Calculated properties

Compound & Space group & System & Method & Remark & Result \\
\hline
amorphous mixed oxide of indium, gallium and zinc in the atomic proportions 10:1:1 & - & O atom (neighbours Ga at 1.91 Å (which has 3 O), Zn at 2.00 Å (5 O), In at 2.17 Å (5 O), In at 2.33 Å (5 O); 3.26 Å from the defect) at an O vacancy (charge +1; the missing O was bonded to 2 In and 1 Ga; nearest metals Ga at 2.0 Å, In at 2.3 Å, In at 2.7 Å, Zn at 3.6 Å and Ga at 3.8 Å) & HSE06 on r2SCAN geometries & a learned potential made the glass; this form is never the stable one in HSE06 & s-orbital spin population in the atom's PAW sphere 0.005 electrons; p contribution to the atom's net spin in its projector augmented-wave (PAW) sphere 0.026 electrons \\
clean (110) facet of Mo & - & reaction MoOCl4 → MoOCl3* + Cl* at a full inhibitor layer of butanethiol (bound by BuSH → C4H9S* + ½ H2; 5.9 per nm²), less one molecule per cell,, simulation cell cross-section 1.54 nm² & rev-vdW-DF2//r2SCAN+rVV10 & not checked against measurements; an unconfirmed saddle; its electronic state is in doubt; the inhibitors move aside, over an unknown barrier & Ea from the adsorbed state 0.06 eV \\
isolated neutral Cl–W atom pair & - & lowest electronic state found, relative to the separated-atom limit & scalar-relativistic PBE0 & not checked against measurements & E_int at R = 0.3 Å 7334.7 eV; E_int at R = 0.35 Å 4901.5 eV; E_int at R = 0.4 Å 3390.5 eV; E_int at R = 0.45 Å 2386.7 eV; E_int at R = 0.5 Å 1710.4 eV; E_int at R = 0.6 Å 938.7 eV \\
ruthenium vacancy diffusion along the Σ3(111)[1-10] STGB in CsCl-structured RuAl & - & - & r²SCAN & not checked against measurements & E_seg relative to the same defect in bulk RuAl (negative = bound) -0.66 eV \\
amorphous InGaZnO4 & - & O atom (bonded to 2 In and 1 Ga; 2.95 Å from the defect) at interstitial H (charge -1; as a hydroxyl; nearest metals Ga at 2.4 Å, Zn at 2.7 Å, In at 2.7 Å, Ga at 2.9 Å and Ga at 3.0 Å) & LAK on r2SCAN geometries & such values missed their lab check; a learned potential made the glass; metals trap two of the electrons, and in HSE06 such forms are almost never as stable as charge +1; includes a lasting rearrangement of the glass & ¹⁷O QCC (C_Q) 4.45 MHz \\
amorphous mixed oxide of indium, gallium and zinc in the atomic proportions 1:3:2 & - & O atom (bonded to 2 In and 1 Ga; to 2 In, 1 Ga and 1 Zn without the defect; 3.18 Å from the defect) at interstitial H (charge -1; as a hydroxyl; nearest metals Ga at 2.5 Å, Zn at 2.5 Å, Ga at 2.6 Å, In at 3.0 Å and Zn at 3.4 Å) & r²SCAN & such values missed their lab check; a learned potential made the glass; metals trap two of the electrons, and in HSE06 such forms are almost never as stable as charge +1 & ¹⁷O QCC (C_Q) 5.21 MHz; electric-field-gradient (EFG) asymmetry η 0.58 \\
amorphous Ga-Zn oxide (Ga:Zn = 1:2) & - & Ga atom (bonded to 4 O; 3.64 Å from the defect) at interstitial H (charge -1; as a hydroxyl; nearest metals Ga at 2.3 Å, Zn at 2.3 Å, Zn at 2.4 Å, Zn at 2.6 Å and Zn at 2.7 Å) & r²SCAN & such values missed their lab check; a learned potential made the glass; metals trap two of the electrons, and in HSE06 such forms are almost never as stable as charge +1; includes a lasting rearrangement of the glass & ⁷¹Ga C_Q -13.5 MHz; electric-field-gradient (EFG) asymmetry η 0.29 \\
amorphous In-Ga-O with In:Ga = 1:1 & - & Ga atom (bonded to 5 O; 3.74 Å from the defect) at an O vacancy holding one H (charge -1; as H on metal; the missing O was bonded to 3 In and 1 Ga; nearest metals Ga at 1.7 Å, In at 1.8 Å, In at 2.5 Å, Ga at 3.6 Å and Ga at 3.7 Å) & r²SCAN & such values missed their lab check; a learned potential made the glass; metals trap two of the electrons, and in HSE06 such forms are almost never as stable as charge +1 & ⁷¹Ga C_Q 12.7 MHz; electric-field-gradient (EFG) asymmetry η 0.57 \\
diamond cubic Si & Fd-3m & N–O defect pair (N(i)–O(i)), charge 0, spin 1/2, about Cs symmetry, nucleus: Si with 4 Si at 2.37 to 2.43 Å, 3.3 Å from the atom with the most spin & PBEsol on HSE06 geometries & this charge is never the stable one; the isotropic part lacks core polarization & ²⁹Si isotropic hf coupling (Axx + Ayy + Azz)/3 -51.8 MHz; anisotropic ²⁹Si hyperfine constant b (A∥ = a + 2b) 1.43 MHz \\
WF6 adsorbed on bare NiSi(010), in the setting Pnma, whose b is the shortest axis & - & coverage 0.89 per nm², intact & r2SCAN+rVV10 & not checked against measurements; partly dissociated, with a bond stretched by over 18%; the thin slab distorts; the surface is metastable, as it has a lower form; at best metastable, as a reacted form is lower in r2SCAN+rVV10 & Ead (negative values indicate attraction to the surface) -1.29 eV \\
bond cleavage in CH3CH2OH* yielding CH2CH2OH* and H* on the (0001) facet of Ru after preadsorption of 1.9 C5H4Et per nm² & - & cell cross-section 1.59 nm^2 & rev-vdW-DF2 & this method missed its lab check on clean surfaces' barriers; any barrier to entering the layer is left out & energy of the activated complex relative to the reactant in the gas phase 0.24 eV \\
substitutional Hf on the Al site at the 180° domain wall lying in the (10-10) plane of wurtzite AlN & - & zigzag inversion domain boundary IDB*, +4% biaxial strain in the basal plane, charge state +1, one defect per 94 Å² of wall area, wall kept planar as it moves & r2SCAN on r2SCAN+rVV10 geometries & not checked against measurements; uncorrected for its images' field, which can attract the wall & activation energy for the domain wall to step through the defect (easier direction) 1.780 eV; activation energy for the domain wall to step through the defect (harder direction) 1.855 eV; ΔE_barrier for the DW to pass the defect, overall, easier direction 2.148 eV; overall migration barrier of the domain wall past the defect in the harder direction 2.181 eV \\
gaseous SbClBr⁻ & - & triplet, anion of: bromochloroantimony & ωB97X-D3(BJ) & a ground state's spin is unsure & Hirshfeld charge of the antimony atom -0.01 e; Hirshfeld charge of the chlorine atom -0.48 e; Hirshfeld charge of the bromine atom -0.51 e; Hirshfeld atomic spin population of antimony 1.78; Hirshfeld atomic spin population of chlorine 0.11; Hirshfeld atomic spin population of bromine 0.11 \\
the aqueous cleavage of the Si-C bond of Si(OH)3-C2H5 (a cluster model of a low-k film, as made or after a plasma) by HF & - & 3 further explicit waters, etchant at 1 mol/L, associative path & B3LYP-D4/C-PCM & this method missed its lab check & free energy rise between the two structures that determine the ωB97M-V barrier (25 °C) 182.2 kJ mol⁻¹ \\
amorphous SiO2 with 4.1 OH per nm² & - & reaction OctSH → C8H17S* + H* (by S-H scission, opening one of the surface's Si-O bonds; OctSH = 1-octanethiol), 2.90 nm² cell, gas at 10 Pa & transition-state theory on optB88-vdW//r2SCAN+rVV10 & r2SCAN+rVV10 missed its lab check on sticking probabilities; a lower path may exist; one patch of a glass that a learned potential made; the slab has a lower form; with estimated vibrations & Ea(from adsorbed state, 250 °C) in the Arrhenius rate law 1.82 eV; lg(k/s⁻¹) for the reaction starting from the adsorbed state, 250 °C -5.6; base-10 logarithm of the reverse rate coefficient in s⁻¹ at 250 °C 2.9; log10 of the forward rate per site in s⁻¹ at 250 °C, ignoring the reverse reaction -8.1 \\
CoSi & P213 & free-standing 0.76 nm thick (111) film, 12 atomic layers, unlike faces with the top one Co-terminated and cut 0.71 Å above the next Si layer, 300 K, current along [1-21] & PBEsol on rescaled r2SCAN geometries & not checked against measurements; functionals differ widely on its moments & Sharvin conductance per unit width 2.79 G₀/nm; ballistic electrical conductance divided by cross-section area 0.285 ×10¹⁵ S/m²; ballistic conductance per unit area relative to bulk 3.71; conductivity relative to bulk at the same constant relaxation time 2.34; ratio of majority-spin to total ballistic conductance 35 % \\
bare rutile SnO2(110) & - & reaction Sn(CH3COO)4* + 4 H* (on O) → Sn vacancy holding 4 H + Sn(CH3COO)4(g) at a top Sn atom (originally bonded to 5 O), 1.29 nm² cell & rev-vdW-DF2//r2SCAN+rVV10 & not checked against measurements; a state may be metastable; crowded by its periodic images; sensitive to the slab's thickness & desorption energy of the etching product 2.69 eV \\
B4 OZn & - & Li–H defect pair (Li(Zn)–H(i)), charge state 0, C_3v symmetry & HSE06 at r2SCAN's lattice & - & H–O bond length at the defect 0.961 angstrom; d(H···O) from the defect H to the closest acceptor it faces 2.592 angstrom; average Li–O bond length over 3 bonds to the defect Li 1.868 angstrom \\
amorphous indium gallium oxide (2:1 In:Ga) with one O replaced by F & - & oxygen site, original nearest neighbors: Ga 1.84 Å, In 2.11 Å, In 2.20 Å & HSE06 & a learned potential made the glass; not checked against measurements; one site in one model & ΔE for filling V_O with ½F2 (q = 0 → +1, EF = E_CBM, negative if favorable) -4.80 eV; ΔE for filling V_O with ½F2 (q = +2 → +1, EF = E_CBM, negative if favorable) -3.35 eV \\
Cu & Fm-3m & Ni on Cu's site & PBEsol & this method missed its lab check & change in defect formation energy at -1.5% volumetric strain under hydrostatic deformation -20 meV; change in defect formation energy at +1.5% volumetric strain under hydrostatic deformation 19 meV; E_f(ε) − E_f(0) for biaxial strain ε = -2% in the (111) plane -29 meV; E_f(ε) − E_f(0) for biaxial strain ε = +2% in the (111) plane 39 meV; formation energy change ΔE_form (uniaxial stress ∥ [100], -1% strain) -1 meV; formation energy change ΔE_form (uniaxial stress ∥ [100], +1% strain) 3 meV \\
Hf3Cu4Si4 & Immm & r2SCAN structure, axes a < b < c & LAK + Boltzmann transport with a constant relaxation time & the same calculation in r2SCAN missed its lab check on Hall coefficients for a constant mean free path & low-field ordinary Hall constant at 295 K for a field applied along the a direction (positive if hole-like) 0.189 ×10⁻¹⁰ m³/C; ordinary RH at 295 K (H ∥ b, low-field limit, negative if electron-like) 3.52 ×10⁻¹⁰ m³/C; ordinary weak-field Hall coefficient at 295 K with the field along the c axis (negative for electron-like carriers) 7.23 ×10⁻¹⁰ m³/C; orientationally averaged weak-field ordinary Hall coefficient at 295 K 3.65 ×10⁻¹⁰ m³/C \\
clean monoclinic ZrO2(-111) & - & ordered monolayer of the carboxylic acid C3H6O2 (R-COOH → RCOO* + H*, R = ethyl, H* on a surface anion), coverage 4.51 molecules nm⁻², 2 per surface cell & rev-vdW-DF2 & this kind of calculation missed its lab check; such changes were mostly too negative & work function change upon coating (vacuum level shift, no band bending) -0.91 eV \\
isolated neutral Se–Hf atom pair & - & spin-polarized (unrestricted), lowest state found & scalar-relativistic PBE0 & unlike r2SCAN's & number of excess majority-spin electrons at a distance of 0.9 Å 0.00; number of excess majority-spin electrons at a distance of 1.4 Å 0.00 \\
sinoite (N2OSi2) & - & Si-site Pb (Pb(Si)), best-case growth conditions for incorporation, μ_Pb = 0 eV and μ_Si = -1.69 eV with the elemental standard states as zero & r2SCAN with HSE06 band edges & not converged with the cell's size; an unsure finite-size correction; not checked against measurements & formation energy in the -3 charge state with the Fermi level at the valence band maximum 19.74 eV; formation energy in the -4 charge state with the Fermi level at the valence band maximum 26.05 eV \\